DFT results

Calculations on the N_As–V_Ga center in zinc-blende GaAs (charge -1, spin 1, about Cs symmetry, nucleus: As with 4 Ga at 2.45 to 2.47 Å, 4.06 Å from the atom with the most spin, mean of 2 alike) with DD-PBE0 on HSE06 geometries (remark: the isotropic part lacks core polarization) yield a ⁷⁵As isotropic hyperfine coupling constant a_iso of 5.98 MHz and a b(⁷⁵As) (anisotropic hf term, A∥ = a + 2b) of 7.99 MHz.
Calculations on the As_Si–O_C center in 4H-SiC (4H polytype, charge +2, spin 1/2, on the hexagonal site of C and the quasi-cubic site of Si, about Cs symmetry, nucleus: As with 3 C at 1.90 Å, part of the defect and with the most spin) with PBEsol on HSE06 geometries (remark: the isotropic part lacks core polarization; in a test radical the isotropic part was over 25% off the all-electron value) yield a ⁷⁵As isotropic hyperfine coupling constant a_iso of 857 MHz and a b(⁷⁵As) (anisotropic hf term, A∥ = a + 2b) of 168 MHz.